Computed values

Compound, Space group, Functional, Remark, Volume [Å³ per atom]
SnPb2STeSe, Imm2, PBEsol, doubtful: it relaxed to a cell whose proportions differ from the given one's by over 8%, 28
Bi2SrS4, R-3m, r2SCAN+rVV10, -, 27